amorphous SiO2 with 4.1 OH per nm², reaction O-H* + MoOCl4 → O-MoOCl3* + HCl at a full inhibitor layer of acetic acid (bound by AcOH + OH* → C2H3O2* + H2O; 3.4 per nm²), 1.45 nm² cell by rev-vdW-DF2//r2SCAN+rVV10 (remark: not checked against measurements; an unconfirmed saddle; one patch of a glass that a learned potential made; the slab has a lower form) → ETS relative to the separated reactants 1.59 eV, transition-state energy relative to the adsorbed state 2.45 eV, shift of the transition-state energy by the inhibitor, inhibited less uninhibited surface, each at its best site 1.88 eV
amorphous InGaZnO4, O atom (neighbours Ga at 1.85 Å (which has 4 O), Ga at 1.86 Å (4 O), In at 2.13 Å (4 O); 2.95 Å from the defect) at an O vacancy (charge 0; the missing O was bonded to 3 In and 1 Ga; nearest metals In at 1.5 Å, In at 2.1 Å, Ga at 2.5 Å, In at 2.8 Å and Ga at 3.5 Å) by LAK on r2SCAN geometries (remark: such values missed their lab check; a learned potential made the glass) → nuclear quadrupole coupling constant C_Q of ¹⁷O 6.05 MHz, η (EFG) 0.39
CH3C(C)CHC(C)CH adsorbed on Ru(0001) by r2SCAN+rVV10//rev-vdW-DF2 (remark: the same calculation in rev-vdW-DF2 missed its lab check) → formation energy with CH4(g) and H2(g) as reference states 6.88 eV